Calculated properties

Crystal; Space group; Case; Functional; Remark; Result
C₂H₆* ⟶ 2 CH₃* on tetragonal MoSi₂(112) with Si termination; -; -; harmonic transition-state theory on RPBE//rev-vdW-DF2; the reactant is unbound in this method, so this means little; "log10 of the forward rate constant in s⁻¹ (200 °C) -8.5; log10 of the forward rate constant in s⁻¹ (300 °C) -4.8; log10 of the forward rate constant in s⁻¹ (400 °C) -2.2"
(0001) surface of β-Si₃N₄ bearing 6.0 NH₂ and 6.0 NH per square nanometer; -; "band of the scissor of NH2 bonded to two Si (one mode per cell) at the reacting site after the step N-MoCl4* + NH3 → N-MoCl3(NH2)* + HCl (earlier: MoCl5 binds at N-H and loses Cl as HCl; one surface proton had also moved), 1.5 nm² cell"; GGA-PBEsol; "such values missed their lab check in r2SCAN+rVV10; the product may have lower forms"; harmonic wavenumber 1535 cm-1
amorphous phase of In-Ga-Zn-O with 10:1:1 cation stoichiometry; -; O atom (bonded to 3 In and 1 Zn at 2.03 to 2.17 Å), defect-free, quenched sample 3; r2SCAN with semicore states; "such values missed their lab check; a learned potential made the glass"; quadrupole coupling C_Q of ¹⁷O 2.92 MHz
zinc-blende SiGe; F-43m; vacancy of Si next to interstitial F, an ordered alloy, net spin 2 μB at charge -1 and 1 μB at charge -2; r2SCAN + one-dimensional multiphonon theory with HSE06 coupling; "the same atoms are lower as another defect; the spin is unsure; one charge would lose its carrier to a band; such values missed their lab check badly, and real capture can be far faster"; direct multiphonon capture cross-section at 300 K (electron capture at charge -1) 4.6e-18 cm²
adsorbate-free W(110) against non-crystalline Si₃N₄ with 4.3 NH₂ and 4.3 NH per square nanometre; -; "initial uptake of tetrakis(dimethylamido)hafnium after the inhibitor hexafluoroacetylacetone (enol) (100 Pa; a full layer wherever it stays), precursor at 10 Pa"; transition-state theory on r2SCAN+rVV10 (no better than guessing on published processes); "this method missed its lab check on sticking probabilities; first steps on ideal surfaces, not a film's selectivity; one patch of a glass that a learned potential made; the slab has a lower form; this approach missed its lab check on selectivity; uptake on Si3N4 may be too low; uptake on W(110) is rough"; "log10 of the uptake rate on W(110) over that on Si3N4 (150 °C) 21.9; log10 of the uptake rate on W(110) over that on Si3N4 (250 °C) 17.7; log10 of the uptake rate on W(110) over that on Si3N4 (350 °C) 14.9"
Si(100)-(2×1), with one OH and one H on each dimer, and every OH on the same side of the row, after replacing 2.5 OH per nm² by F; -; removal of one surface atom as SiF2(g), 1.18 nm² cell; RPBE//r2SCAN+rVV10; "not checked against measurements; an upper bound"; removal energy (at the easiest site found, with any ligands taken from the surface) 4.09 eV
isolated neutral Xe–Os diatomic system; -; lowest electronic state found; scalar-relativistic r2SCAN; -; "energy of the next electron configuration found above the lowest (0.4 Å apart) 0.06 eV; energy of the next electron configuration found above the lowest (0.6 Å apart) 0.21 eV; energy of the next electron configuration found above the lowest (0.7 Å apart) 0.36 eV; energy of the next electron configuration found above the lowest (1.2 Å apart) 0.14 eV; energy of the next electron configuration found above the lowest (1.3 Å apart) 0.91 eV; energy of the next electron configuration found above the lowest (1.4 Å apart) 0.93 eV"
gas-phase dipolar dissociation As(CF₃)₂ + e⁻ → As(CF₃)⁺ (rearranged) + CF₃⁻ + e⁻; -; -; B2GP-PLYP-D3(BJ)//ωB97X-D3(BJ); not checked against measurements; thermochemical threshold energy at 0 K 9.33 eV
SiF₂CH₃* dissociation to SiFCH₃* + F* at the (110) surface of molybdenum; -; -; optB88-vdW//rev-vdW-DF2; the same calculation in rev-vdW-DF2 missed its lab check; activation barrier from the adsorbed reactant 0.53 eV
amorphous In-Ga-Zn oxide (In:Ga:Zn = 1:1:2); -; "Zn atom (bonded to 5 O; to 4 O without the defect; 3.93 Å from the defect) at interstitial H (charge -1; as a hydroxyl; nearest metals Zn at 2.3 Å, Zn at 2.5 Å, Zn at 2.6 Å, In at 2.9 Å and Zn at 2.9 Å)"; r²SCAN; "not checked against measurements; a learned potential made the glass; it may ionize in a larger cell; metals trap two of the electrons, and in HSE06 such forms are almost never as stable as charge +1; includes a lasting rearrangement of the glass; without the cell's charged background, about 0.2 eV higher per unit of positive charge; with the core hole its sign may differ"; "initial-state Zn 1s binding-energy shift (relative to its element's mean in the defect-free film) 0.02 eV; initial-state Zn 1s binding-energy shift (relative to the same atom without the defect) -0.12 eV"
bilayer MoSe₂ (bottom)/WSSe (top, S-W-Se going up) with stacking sequence AbA BaB; -; sites lettered from the bottom, anions in capitals, strained to a common lattice; optB86b-vdW; not checked against measurements; calculated band gap 1.11 eV
ZnO (space group P63mc) with 1.39% Sn occupancy of the Zn sites (5.9×10²⁰ Sn atoms per cm³); -; periodic array of neutral dopants, at the undoped r2SCAN lattice, no spin-orbit coupling; LAK on r2SCAN geometries; "not checked against measurements; its carriers are neither clearly free nor bound; the conduction band edge is ill-defined"; "shift on doping of the lowest level into which the conduction band edge splits -0.256 eV; spectral weight of the lowest level into which the conduction band edge splits 84 %; shift on doping of the second-lowest level into which the conduction band edge splits 0.901 eV; spectral weight of the second-lowest level into which the conduction band edge splits 15 %"
isolated neutral Be–S diatomic system; -; lowest electronic state found, head-on collision, by centre-of-mass energy; scalar-relativistic Hartree-Fock; not checked against measurements; "distance of closest approach (at 1 eV) 1.397 Å; distance of closest approach (at 3 eV) 1.318 Å; distance of closest approach (at 10 eV) 1.161 Å; distance of closest approach (at 30 eV) 0.939 Å; distance of closest approach (at 100 eV) 0.638 Å; distance of closest approach (at 300 eV) 0.4343 Å"
low-density amorphous structure of InGaZnO₄ at 4.75 grams per cubic centimetre; -; "O atom (bonded to 1 Ga and 2 Zn; 2.83 Å from the defect) at interstitial H (charge -1; as a hydroxyl; nearest metals Zn at 2.5 Å, Zn at 2.5 Å, Zn at 3.2 Å, Ga at 3.6 Å and In at 3.6 Å)"; HSE06 on r2SCAN geometries; "such values missed their lab check; a learned potential made the glass; metals trap two of the electrons, and in HSE06 such forms are almost never as stable as charge +1"; quadrupole coupling C_Q of ¹⁷O -4.72 MHz
Al(CH₃)F₂* decomposition to AlF₂* + CH₃* on an Al-terminated γ-TiAl(110) slab; -; -; optB88-vdW//rev-vdW-DF2; "the same calculation in rev-vdW-DF2 missed its lab check; only an estimate, as no saddle converged"; "activation barrier from the adsorbed reactant 0.83 eV; energy of the transition state relative to the gas-phase reactant -1.09 eV"
bilayer of MoSSe (Se-Mo-S from the bottom) on MoSe2 midway between AbA BaB and AbA CbC stacking; -; sites lettered from the bottom, anions in capitals, strained to a common lattice; HSE06-D3(BJ) on r2SCAN+rVV10 geometries; not checked against measurements; electrostatic potential step (vacuum above minus below) -768.8 mV
isolated neutral Hf–Bi diatomic system; -; lowest electronic state found, relative to the separate atoms; scalar-relativistic CCSD(T); "not checked against measurements; lacks spin-orbit coupling, which matters here"; "interaction energy (2 Å apart) 3.591 eV; interaction energy (2.2 Å apart) -0.435 eV; interaction energy (2.4 Å apart) -1.991 eV"
low quartz (silica); -; point defect B_Si, charge +1, spin 1, about C2 symmetry, nucleus: O with 2 Si at 1.60 to 1.62 Å, 3.49 Å from the atom with the most spin, mean of 2 alike; HSE06; "a lower, rearranged state exists; HSE06, which gave the structure, may spread the hole too far"; "isotropic ¹⁷O hyperfine coupling a -2.45 MHz; axial ¹⁷O hyperfine coupling b (A∥ = a + 2b) -2.09 MHz; quadrupole coupling eQVzz/h of ¹⁷O -5.41 MHz; field-gradient asymmetry η 0.12; net spin on the atom (in its Voronoi cell) 0.022 electrons; net s spin on the atom (in its PAW sphere) 0.001 electrons"
isolated neutral Cr–Nb diatomic system; -; lowest electronic state found, relative to the separate atoms; scalar-relativistic ωB97M-V; not checked against measurements; interaction energy (2 Å apart) -1.071 eV
interstitial Li in amorphous Zn₂SiO₄; -; charge +1, mean over cells; r²SCAN; "not checked against measurements; a learned potential made the glass; a lower path may be missing"; barrier to migrate 10 Å from its lowest site 1.13 eV
β-phase ZrF₄(-111); -; reaction Zr* + 4 F* + 2 SiCl4(g) → Zr vacancy + ZrF2Cl2(g) + 2 SiFCl3(g) at a top Zr atom (originally bonded to 6 F), 1.80 nm² cell; ωB97M-V//r2SCAN+rVV10; r2SCAN+rVV10 missed its lab check on which materials etch; overall reaction energy per atom removed 2.13 eV
PRhZr; Pnma; r2SCAN structure, axes b < a < c; r²SCAN; its Fermi surface is small, so slight doping could change this greatly; ballistic conductance per area (across the (111) plane) 0.0461 ×10¹⁵ S/m²
single adsorbed ruthenium atom on a pseudomorphic ruthenium double layer supported on Rh(111); -; -; transition-state theory on PBEsol; "not checked against measurements; the added element's arrangement is assumed"; "rate per path of hopping in the easiest direction (25 °C) 270 s⁻¹; rate per path of hopping in the easiest direction (100 °C) 29000 s⁻¹; rate per path of hopping in the easiest direction (250 °C) 5.9e+06 s⁻¹; rate per path of hopping in the easiest direction (400 °C) 1.1e+08 s⁻¹"
transition state for S penetration into the Si-terminated CoSi₂(111) surface; -; 2.0 S atoms/nm², between its most stable site up to 2.58 Å deep and that 2.58 to 5.16 Å deep; rev-vdW-DF2; the saddle leads to a state with a displaced host atom; distance from S to the nearest Si 2.12 Å